* CuAl2-type AgIn2, -4.5% biaxial strain in the (110) plane: LDA density of states within about 0.2 eV of the Fermi level 0.344 states/eV per atom, mean in-plane stress, positive in tension -6.030 GPa
* F6FeLi in #148: evGW0@r2SCAN theoretical band gap 6.5 eV
* Ba2CdF2Te2 in #115, on the lattice of Ba2ZnTe2F2: PBEsol (remark: without LO-TO splitting) top optical phonon 266 cm⁻¹
* Al2As2GaInSb2 in #8, +3.6% uniaxial strain along [010]: M06-2X theoretical smallest direct gap 3.301 eV